First-principles data

KCoGaF6 (P312)
functional: PBEsol+DMFT
largest persistent d-electron local moment in the paramagnet: 2.928 μ_B
highest instantaneous on-site magnetic moment of the d electrons: 2.940 μ_B

cubic AlFeNi2 (#225)
functional: PBEsol+DMFT
largest persistent d-electron local moment in the paramagnet: 2.424 μ_B
highest instantaneous on-site magnetic moment of the d electrons: 2.649 μ_B

trigonal Ti2WS2Se4 (#156)
functional: PBEsol+DMFT
largest persistent d-electron local moment in the paramagnet: 0.057 μ_B
highest instantaneous on-site magnetic moment of the d electrons: 1.492 μ_B
quasiparticle mass enhancement factor m*/m_b: 1.075

CrAlF6 (Fm-3m)
functional: PBEsol+DMFT
largest persistent d-electron local moment in the paramagnet: 2.939 μ_B
highest instantaneous on-site magnetic moment of the d electrons: 3.020 μ_B

SrCo2SiGe (I4mm)
functional: PBEsol+DMFT
largest persistent d-electron local moment in the paramagnet: 0.107 μ_B
highest instantaneous on-site magnetic moment of the d electrons: 1.373 μ_B
quasiparticle mass enhancement factor m*/m_b: 1.240

cubic IrFe4Ti (#216), +2.4% uniaxial strain along [001]
functional: PBEsol+DMFT
largest persistent d-electron local moment in the paramagnet: 1.145 μ_B
highest instantaneous on-site magnetic moment of the d electrons: 2.067 μ_B
quasiparticle mass enhancement factor m*/m_b: 2.595

La3FeSn (P4mm)
functional: PBEsol+DMFT
largest persistent d-electron local moment in the paramagnet: 0.183 μ_B
highest instantaneous on-site magnetic moment of the d electrons: 1.679 μ_B
quasiparticle mass enhancement factor m*/m_b: 1.100

MgPt5Pd2 (I4/mmm)
functional: PBEsol+DMFT
largest persistent d-electron local moment in the paramagnet: 0.042 μ_B
highest instantaneous on-site magnetic moment of the d electrons: 0.726 μ_B
quasiparticle mass enhancement factor m*/m_b: 1.026

VWMnGe (F-43m)
functional: PBEsol+DMFT
remark: not the ground state
largest persistent d-electron local moment in the paramagnet: 1.196 μ_B
highest instantaneous on-site magnetic moment of the d electrons: 2.335 μ_B
quasiparticle mass enhancement factor m*/m_b: 1.921

tetragonal Al5FeNi4 (#123)
functional: PBEsol+DMFT
largest persistent d-electron local moment in the paramagnet: 0.273 μ_B
highest instantaneous on-site magnetic moment of the d electrons: 1.611 μ_B
quasiparticle mass enhancement factor m*/m_b: 1.274

Zr3Cr2C2N3 (I4mm)
functional: PBEsol+DMFT
largest persistent d-electron local moment in the paramagnet: 3.099 μ_B
highest instantaneous on-site magnetic moment of the d electrons: 3.305 μ_B

monoclinic Co2Ag2Ru3 (#12)
functional: PBEsol+DMFT
largest persistent d-electron local moment in the paramagnet: 0.702 μ_B
highest instantaneous on-site magnetic moment of the d electrons: 1.626 μ_B
quasiparticle mass enhancement factor m*/m_b: 1.727

trigonal Al2Ir3Mn (#164)
functional: PBEsol+DMFT
largest persistent d-electron local moment in the paramagnet: 3.675 μ_B
highest instantaneous on-site magnetic moment of the d electrons: 3.820 μ_B

Sc2FeRuCo4C2 (I4/mmm)
functional: PBEsol+DMFT
largest persistent d-electron local moment in the paramagnet: 0.779 μ_B
highest instantaneous on-site magnetic moment of the d electrons: 1.854 μ_B
quasiparticle mass enhancement factor m*/m_b: 1.914

orthorhombic Al2Ru3Si (#65)
functional: PBEsol+DMFT
largest persistent d-electron local moment in the paramagnet: 0.078 μ_B
highest instantaneous on-site magnetic moment of the d electrons: 1.402 μ_B
quasiparticle mass enhancement factor m*/m_b: 1.146

Heusler AlCo2Nb, -1.5% uniaxial strain along [001], other dimensions held
functional: PBEsol+DMFT
largest persistent d-electron local moment in the paramagnet: 0.525 μ_B
highest instantaneous on-site magnetic moment of the d electrons: 1.705 μ_B
quasiparticle mass enhancement factor m*/m_b: 1.948

hexagonal CrV2N (#194)
functional: PBEsol+DMFT
largest persistent d-electron local moment in the paramagnet: 1.154 μ_B
highest instantaneous on-site magnetic moment of the d electrons: 2.462 μ_B
quasiparticle mass enhancement factor m*/m_b: 1.734

LaCr2Si2 (I4/mmm), -1.6% uniaxial strain along [110]
functional: PBEsol+DMFT
largest persistent d-electron local moment in the paramagnet: 2.166 μ_B
highest instantaneous on-site magnetic moment of the d electrons: 2.868 μ_B

trigonal InNiTlF6 (#149)
functional: PBEsol+DMFT
largest persistent d-electron local moment in the paramagnet: 1.932 μ_B
highest instantaneous on-site magnetic moment of the d electrons: 1.949 μ_B

monoclinic Ni3Pt2Co2 (#12), +0.8% uniaxial strain along [010]
functional: PBEsol+DMFT
largest persistent d-electron local moment in the paramagnet: 1.180 μ_B
highest instantaneous on-site magnetic moment of the d electrons: 1.750 μ_B
quasiparticle mass enhancement factor m*/m_b: 2.376

HfNbAg (I4mm)
functional: PBEsol+DMFT
largest persistent d-electron local moment in the paramagnet: 0.100 μ_B
highest instantaneous on-site magnetic moment of the d electrons: 1.761 μ_B
quasiparticle mass enhancement factor m*/m_b: 1.053

hexagonal TiRbBr3 (#194), -0.8% biaxial strain in the (11-20) plane
functional: PBEsol+DMFT
largest persistent d-electron local moment in the paramagnet: 1.431 μ_B
highest instantaneous on-site magnetic moment of the d electrons: 1.861 μ_B
quasiparticle mass enhancement factor m*/m_b: 3.830

rhombohedral RuCa4O6 (#167), -2.4% uniaxial strain along [0001]
functional: PBEsol+DMFT
largest persistent d-electron local moment in the paramagnet: 1.671 μ_B
highest instantaneous on-site magnetic moment of the d electrons: 2.038 μ_B

Mg2Ni2Al (Immm), +6.75% shear strain between [001] and [100]
functional: PBEsol+DMFT
largest persistent d-electron local moment in the paramagnet: 0.036 μ_B
highest instantaneous on-site magnetic moment of the d electrons: 0.892 μ_B
quasiparticle mass enhancement factor m*/m_b: 1.129

trigonal W2NiCoP4 (#164), at 3 GPa
functional: PBEsol+DMFT
largest persistent d-electron local moment in the paramagnet: 0.060 μ_B
highest instantaneous on-site magnetic moment of the d electrons: 1.303 μ_B
quasiparticle mass enhancement factor m*/m_b: 1.113

tetragonal Al4CoIr2 (#123)
functional: PBEsol+DMFT
largest persistent d-electron local moment in the paramagnet: 0.346 μ_B
highest instantaneous on-site magnetic moment of the d electrons: 1.387 μ_B
quasiparticle mass enhancement factor m*/m_b: 1.342

Co4Pd3 (R-3m)
functional: PBEsol+DMFT
largest persistent d-electron local moment in the paramagnet: 1.281 μ_B
highest instantaneous on-site magnetic moment of the d electrons: 1.806 μ_B
quasiparticle mass enhancement factor m*/m_b: 2.865

hexagonal Ni3P (#182)
functional: PBEsol+DMFT
largest persistent d-electron local moment in the paramagnet: 0.042 μ_B
highest instantaneous on-site magnetic moment of the d electrons: 0.988 μ_B
quasiparticle mass enhancement factor m*/m_b: 1.397

monoclinic PtPdFe2Te8 (#12)
functional: PBEsol+DMFT
largest persistent d-electron local moment in the paramagnet: 0.847 μ_B
highest instantaneous on-site magnetic moment of the d electrons: 1.801 μ_B
quasiparticle mass enhancement factor m*/m_b: 1.658

Fe4CoIn2 (R-3m), -0.75% uniaxial strain along [0001]
functional: PBEsol+DMFT
largest persistent d-electron local moment in the paramagnet: 2.158 μ_B
highest instantaneous on-site magnetic moment of the d electrons: 2.515 μ_B

Ti3Co3RuAl (C2221)
functional: PBEsol+DMFT
largest persistent d-electron local moment in the paramagnet: 0.381 μ_B
highest instantaneous on-site magnetic moment of the d electrons: 1.588 μ_B
quasiparticle mass enhancement factor m*/m_b: 1.514

tetragonal Ni4Co4N (#139), +3.6% uniaxial strain along [001], other dimensions held
functional: PBEsol+DMFT
largest persistent d-electron local moment in the paramagnet: 0.816 μ_B
highest instantaneous on-site magnetic moment of the d electrons: 1.619 μ_B
quasiparticle mass enhancement factor m*/m_b: 2.574